DFT results

With ωB97X-D3(BJ), we obtain for the initial complex formed between IrCl3 and N2H4 in the gas phase before the oxidative-addition step that yields Ir(NH2)2Cl3 (triplet electronic state) a N-N distance (bond that the reaction breaks) of 1.45 Å, a N-N Mayer bond order (bond that the reaction breaks) of 1.05, a Ir-N distance (shorter bond that the reaction forms) of 2.07 Å, a Ir-N Mayer bond order (shorter bond that the reaction forms) of 0.59, a Ir-N distance (longer bond that the reaction forms) of 2.94 Å and a Ir-N Mayer bond order (longer bond that the reaction forms) of 0.09.
Calculations on the gas-phase reaction Pt(CH$_{3}$)$_{2}$(cod) + N$_{2}$H$_{4}$ → Pt(CH$_{3}$)$_{2}$(NH$_{2}$)$_{2}$(cod) (cod: 1,5-cyclooctadiene) with ωB97X-D3(BJ) (remark: the path may end in a higher isomer of the product) yield a N-N distance (broken bond, in the product) of 4.17 Å, a N-N Mayer bond order (broken bond, in the product) of 0.12, a Pt-N distance (new bond in the product) of 2.09 Å, a Pt-N Mayer bond order (new bond in the product) of 0.92 and a Hirshfeld charge on the Pt in the product of 0.56 e.
Calculations on the gas-phase reaction of Rh(CH$_{2}$CHCH$_{2}$)(CO)$_{2}$ with N$_{2}$H$_{4}$ giving the oxidative-addition product Rh(CH$_{2}$CHCH$_{2}$)(NH$_{2}$)$_{2}$(CO)$_{2}$ with ωB97X-D3(BJ) (remark: a species has a lower, rearranged form) yield a N-N distance (broken bond, in the product) of 2.92 Å, a N-N Mayer bond order (broken bond, in the product) of 0.00, a Rh-N distance (shorter new bond in the product) of 2.05 Å, a Rh-N Mayer bond order (shorter new bond in the product) of 0.87, a Rh-N distance (longer new bond in the product) of 2.07 Å and a Rh-N Mayer bond order (longer new bond in the product) of 0.91.
With ωB97X-D3(BJ), we obtain for the reactant complex (RC) of the oxidative addition RhH(PF$_{3}$)$_{3}$(g) + N$_{2}$H$_{4}$(g) → RhH(NH$_{2}$)$_{2}$(PF$_{3}$)$_{3}$(g) (in the singlet electronic state) a N-N distance (bond that the reaction breaks) of 1.43 Å, a N-N Mayer bond order (bond that the reaction breaks) of 1.08, a Rh-N distance (shorter bond that the reaction forms) of 2.28 Å, a Rh-N Mayer bond order (shorter bond that the reaction forms) of 0.38, a Rh-N distance (longer bond that the reaction forms) of 3.12 Å and a Rh-N Mayer bond order (longer bond that the reaction forms) of 0.03.